WC gives the point defect P(N) in hexagonal HfWN2 (P-6m2) (1 out of 18) a near-Fermi-level density of states (DOS, window half-width ≈ 0.4 eV) of 0.349 states/eV per atom.